Simulation summary

bare Ge(100)-p(2×2), buckled-dimer reconstruction, reaction MeOH → OMe* + H* (dissociative adsorption), in-plane supercell area 1.28 nm² by r2SCAN+rVV10 -> length of the new H-Ge bond in the product 1.54 Å, length of the new O-Ge bond in the product 1.80 Å